DFT results

CoNi (space group R-3m) was studied in EAM (force field), where its average volume per atom equals 11.0 Å^3/atom.
ordered GaTe0.5S0.5 (space group P4/mmm, no. 123) was studied in PET-OMAD-S (machine-learned potential), where its softest optical mode frequency at q = 0 (negative if unstable) equals -112.1 1/cm.
Within DFT (PBEsol), Na3PS2Se2 (space group Cc) (Cc order) (remark: doubtful: the cells may differ in a second way, such as a distortion that only some of them made, so their differences needn't come from the stated change) is found to have a CBM effective mass of 0.56 m_0.
Within DFT (PBE), θ-Ni2Si (space group P63/mmc) is found to have a N(E) within ~0.2 eV of EF of 0.551 states/eV per atom.
Within DFT (PBEsol), C3GeRu4 (space group R3m, no. 160) is found to have an enthalpy of formation of 0.50 eV per atom.
Within HSE06@PBE, MoSeTe (space group P6_3mc, no. 186) (at p = 4 GPa) is found to have a calculated lowest direct band-gap energy E_dir of 1.758 eV.
Within SevenNet-l3i5 (machine-learned potential), BaSnRu2O6 (space group P4/mmm) is found to have an enthalpy of formation of -1.26 eV per atom.
Within LAK, B2 iron monoaluminide is found to have a net spin moment of 1.23 μB/atom.